According to r2SCAN, the helium interstitial (He_i) in Na2Pd3Pt3GeSi3 (Cm, monoclinic) has a change of the cell's net moment with one He atom added of 0.00 μB.
At the r2SCAN level, the helium interstitial (He_i) in ScHf3N5 (Cm, monoclinic) shows a change of the cell's net moment with one He atom added of 0.00 μB.
According to r2SCAN, the helium interstitial (He_i) in Hf(CN2)2 (P2_1/c, monoclinic) has a change of the cell's net moment with one He atom added of 0.00 μB.
At the r2SCAN level, interstitial He in Hf3Zr9O4 (R32) shows a change of the cell's net moment with one He atom added of 0.00 μB.
At the r2SCAN level, the helium interstitial (He_i) in Lu2ScSiC (Cmcm, orthorhombic) shows a change of the cell's net moment with one He atom added of 1.23 μB.
According to r2SCAN, interstitial He in CaPd2O5 (Pbam) has a change of the cell's net moment with one He atom added of 0.00 μB.
According to r2SCAN, the helium interstitial (He_i) in AlN (Cmc2_1, orthorhombic) has a change of the cell's net moment with one He atom added of 0.00 μB.
According to r2SCAN, the helium interstitial (He_i) in Pd7Al13 (Cm, monoclinic) has a change of the cell's net moment with one He atom added of 0.00 μB.
At the r2SCAN level, the helium interstitial (He_i) in CaNi7Al8 (R3m, rhombohedral) shows a change of the cell's net moment with one He atom added of 0.00 μB.